First-principles data

## bare Co(0001), reaction C6H9* + H2 → hexyne + H* at a full inhibitor layer of 3-hexyne (bound by hexyne → C6H9* + ½ H2; 3.4 per nm²), 1.47 nm² cell, gas at 10 Pa
transition-state theory on optB88-vdW//r2SCAN+rVV10 results
remark: r2SCAN+rVV10 missed its lab check on layers' densities and losses; a higher saddle may lie on the way; a lower path may exist; the loss may only thin the layer
common logarithm of the net per-site reaction rate in s⁻¹ at 150 °C, competition from other reactions ignored: -3.3
common logarithm of the net per-site reaction rate in s⁻¹ at 250 °C, competition from other reactions ignored: -0.9
common logarithm of the net per-site reaction rate in s⁻¹ at 350 °C, competition from other reactions ignored: 0.7
common logarithm of the net per-site reaction rate in s⁻¹ at 450 °C, competition from other reactions ignored: 1.8

## W(110), with half a layer of O in threefold hollows (2×1), reaction [C6H6N]* + Ru(EtCp)2 → EtCp* + [C6H6N]Ru(EtCp) (Ru(EtCp)2 = bis(ethylcyclopentadienyl)ruthenium) at a full inhibitor layer of aniline (bound by aniline → C6H6N* + ½ H2; 3.5 per nm²), less one molecule per cell,, 1.70 nm² cell, gas at 10 Pa
transition-state theory on r2SCAN+rVV10 results
remark: not checked against measurements; a lower path may exist; an inhibitor lifts off the surface, over an unknown barrier; from a constrained structure, not a true saddle; with estimated vibrations
lg(A/s⁻¹) for the forward reaction of the adsorbed reactant, T = 250 °C: 13.5
log10 of the surface reaction rate constant relative to the adsorbed state, k in s⁻¹, T = 250 °C: -21.3

## β-Si3N4(0001) (surface coverage per nm²: 6.0 Cl, 6.0 NH), bis(cyclopentadienyl)ruthenium adsorbed, simulation cell cross-section 1.50 nm²
r2SCAN+rVV10 results
minimum H(molecule)–Cl(surface) distance: 2.83 angstrom
net QTAIM (Bader) charge of the adsorbed species: 0.00 e

## bare TiN(100) slab, Mo(CO)6 adsorbed on a full inhibitor layer of 1,2,4-triazole (bound by triazole → C2H2N3* + ½ H2; 5.6 per nm²), less one molecule per cell,, simulation cell cross-section 1.78 nm²
optB88-vdW//r2SCAN+rVV10 results
remark: not checked against measurements
adsorption energy for molecular (undissociated) adsorption, negative if favourable: -0.98 eV

## amorphous SiO2 with 4.1 OH/nm², tricarbonyl(trimethylenemethane)ruthenium adsorbed on a full inhibitor layer of (dimethylamino)dimethyl(octyl)silane (bound by SiMe2(nOct)(NMe2) + H* → SiC10H23* + C2H7N; 2.8 per nm²), surface cell area 1.45 nm², p = 10 Pa
transition-state theory on HSE06-D3(BJ)//r2SCAN+rVV10 results
remark: not checked against measurements; one patch of a glass that a learned potential made; the slab has a lower form; with estimated vibrations
log10 θ_eq of the intact molecule at 250 °C, neglecting reactions: -7.3

## bare NiSi(010) surface, indexed in Pnma with b as the shortest axis, reaction [C4H9S]* + MoCl5 → Cl* + [C4H9S]MoCl4 at a full inhibitor layer of butanethiol (bound by BuSH → C4H9S* + H*; 4.4 per nm²), surface cell area 1.13 nm², p = 10 Pa
transition-state theory on rev-vdW-DF2//r2SCAN+rVV10 results
remark: not checked against measurements; each molecule is taken to wait as the bound ion; other bonds change too; the slab has a lower form; with estimated vibrations
−k_B d ln k_des/d(1/T) of the gaseous product at 400 °C: 1.05 eV
common logarithm of k_des in s⁻¹ for the volatile product at 400 °C: 11.5

## Si(100)-(2×1), with one H on each dimer atom, carrying the product of Si-H* + Mo(NMe2)4 → Si-Mo(NMe2)3* + HNMe2, H2 adsorbed, surface cell area 1.18 nm², p = 10 Pa
transition-state theory on r2SCAN+rVV10 results
remark: not checked against measurements; the precursor's own reaction is doubtful
log10 θ_eq of the intact molecule at 250 °C, neglecting reactions: -8.8

## clean (10-10) surface of ruthenium, reaction HfCl4 → HfCl3* + Cl* at a full inhibitor layer of (dimethylamino)trimethylsilane (bound by SiMe3(NMe2) → SiC5H14N* + ½ H2; 2.2 per nm²), simulation cell cross-section 0.92 nm²
r2SCAN+rVV10 results
remark: r2SCAN+rVV10's magnetism here may be an artefact
transition-state Bader charge of the reacting Hf atom: 2.04 e
transition-state Bader charge of the reacting Cl atom: -0.52 e

## hydroxylated monoclinic HfO2(-111) surface with 2.3 terminal and 2.3 bridging OH groups per nm², inhibitor layer of aniline (bound by aniline + OH* → C6H6N* + H2O), 0.8 molecules per nm² in a 1.31 nm² surface cell
r2SCAN+rVV10 results
mean surface-adsorbate N-Hf bond length: 2.14 angstrom
mean Q_Bader of a molecule's largest adsorbed fragment: -0.61 e
Δμ per cell vs. the uninhibited surface (positive for positive end outward): 0.15 e Å

## bare W-terminated WC(0001), reaction Mo(CO)6 → Mo(CO)5* + CO*, simulation cell cross-section 0.88 nm²
optB88-vdW//r2SCAN+rVV10 results
remark: r2SCAN+rVV10 missed its lab check on barriers; a lower path may exist
activation barrier relative to the adsorbed state: 4.06 eV
TS energy relative to separated reactants: -0.37 eV

## amorphous TiO2 with 4.1 OH/nm², reaction O-H* + Si(nPr)(OMe)3 → O-Si(nPr)(OMe)2* + MeOH (Si(nPr)(OMe)3 = trimethoxy(propyl)silane), surface cell area 1.46 nm², p = 10 Pa
transition-state theory on rev-vdW-DF2//r2SCAN+rVV10 results
remark: this method missed its lab check on sticking probabilities; one patch of a glass that a learned potential made; the saddle covers only part of the step; the saddle may be that of another motion
log10 of the surface reaction rate constant relative to the adsorbed state, k in s⁻¹, T = 250 °C: 6.2
log10 of the reactive sticking probability at 250 °C: -4.0

## wurtzite CoO(0001) with 5.7 bridging OH per nm² (a model of native cobalt oxide), tetrakis(dimethylamido)hafnium adsorbed on a full inhibitor layer of butylphosphonic acid (bound by BuPO3H2 → PC4H10O3* + H*; 2.8 per nm²), simulation cell cross-section 1.40 nm²
r2SCAN+rVV10 results
shortest H···H distance between the molecule and an inhibitor: 2.09 angstrom
precursor Hf height relative to the top of the undisturbed layer (highest heavy atom): 0.0 angstrom
net QTAIM (Bader) charge of the adsorbed species: 0.03 e